With r²SCAN, we obtain for the neutral point defect Hg(i) in Cd5Hg2Se7 (P1) (28 atoms/cell) a max. displacement of host atoms of 0.385 Å. Calculations on a neutral C interstitial in Fe6GeSi (P4/mmm) (32-atom cell) with GGA-PBEsol yield a max. displacement of host atoms of 0.097 Å.